| formula | space group | functional | result |
|---|---|---|---|
| orthorhombic Pr2Rh3Ge5 | Ibam | r²SCAN | Fermi-level DOS projected onto Pr 5d orbitals (per eV per Pr atom) 0.51; Fermi-level DOS projected onto Rh 4d orbitals (per eV per Rh atom) 0.48; Fermi-level DOS projected onto Ge 4s orbitals (per eV per Ge atom) 0.034; Fermi-level DOS projected onto Ge 4p orbitals (per eV per Ge atom) 0.27 |
| K3CaPu2O6 | C2/m | r2SCAN+U | Fermi-level DOS projected onto Ca 3d orbitals (per eV per Ca atom) 0.031; Fermi-level DOS projected onto Pu 6d orbitals (per eV per Pu atom) 0.033; Fermi-level DOS projected onto Pu 5f orbitals (per eV per Pu atom) 1.63; Fermi-level DOS projected onto O 2p orbitals (per eV per O atom) 0.045 |
| tetragonal BaCuAuP | P4/nmm | r²SCAN | Fermi-level DOS projected onto Ba 5d orbitals (per eV per Ba atom) 0.27; Fermi-level DOS projected onto Cu 3d orbitals (per eV per Cu atom) 0.35; Fermi-level DOS projected onto Au 5d orbitals (per eV per Au atom) 0.038; Fermi-level DOS projected onto P 3p orbitals (per eV per P atom) 0.78 |
| cubic CoIrZnGe | F-43m | r²SCAN | Fermi-level DOS projected onto Co 3d orbitals (per eV per Co atom) 0.37; Fermi-level DOS projected onto Ir 5d orbitals (per eV per Ir atom) 0.31; Fermi-level DOS projected onto Zn 3d orbitals (per eV per Zn atom) 0.014; Fermi-level DOS projected onto Ge 4s orbitals (per eV per Ge atom) 0.057; Fermi-level DOS projected onto Ge 4p orbitals (per eV per Ge atom) 0.19 |
| Ce2USe4 | I-42d | r2SCAN+rVV10 | Fermi-level DOS projected onto Ce 5d orbitals (per eV per Ce atom) 0.48; Fermi-level DOS projected onto Ce 4f orbitals (per eV per Ce atom) 0.97; Fermi-level DOS projected onto U 6d orbitals (per eV per U atom) 0.58; Fermi-level DOS projected onto U 5f orbitals (per eV per U atom) 0.87; Fermi-level DOS projected onto Se 4p orbitals (per eV per Se atom) 0.051 |
| tetragonal Ni12Sn3Bi | P4/mmm | r²SCAN | Fermi-level DOS projected onto Ni 3d orbitals (per eV per Ni atom) 0.30; Fermi-level DOS projected onto Sn 5s orbitals (per eV per Sn atom) 0.003; Fermi-level DOS projected onto Sn 5p orbitals (per eV per Sn atom) 0.11; Fermi-level DOS projected onto Bi 6s orbitals (per eV per Bi atom) 0.008; Fermi-level DOS projected onto Bi 6p orbitals (per eV per Bi atom) 0.24 |
| MnFeSn4 | I4/mcm | r²SCAN | Fermi-level DOS projected onto Mn 3d orbitals (per eV per Mn atom) 0.27; Fermi-level DOS projected onto Fe 3d orbitals (per eV per Fe atom) 0.38; Fermi-level DOS projected onto Sn 5s orbitals (per eV per Sn atom) 0.045; Fermi-level DOS projected onto Sn 5p orbitals (per eV per Sn atom) 0.17 |
| tetragonal CrNi9In2 | P4/mmm | r²SCAN | Fermi-level DOS projected onto Cr 3d orbitals (per eV per Cr atom) 0.97; Fermi-level DOS projected onto Ni 3d orbitals (per eV per Ni atom) 0.98; Fermi-level DOS projected onto In 5s orbitals (per eV per In atom) 0.040; Fermi-level DOS projected onto In 5p orbitals (per eV per In atom) 0.12 |